crystal & symmetry & system & functional & remark & binding energy (positive for attraction) [eV] \\
\hline
molybdenum (Mo) & Im-3m & pair of substitutional Al and S atoms on the Mo sublattice, 108-site supercell, 3.07 Å apart, on lattice sites 3.15 Å apart, sharing 4 host neighbours & PBEsol on rescaled r2SCAN geometries & the same calculation in r2SCAN missed its lab check on indium's pairs in Cu and Ag; may not be converged with the k-mesh & -0.099 \\